First-principles data

| Compound | Theory | Remark | Standard deviation over sites of the transition level above valence band (0/-2) [eV] |
|---|---|---|---|
| O interstitial in an amorphous In-Zn mixed oxide (In:Zn = 2:1 by moles of metal) | HISS | a learned potential made the glass; not checked against measurements, and a related check on crystals missed | 0.16 |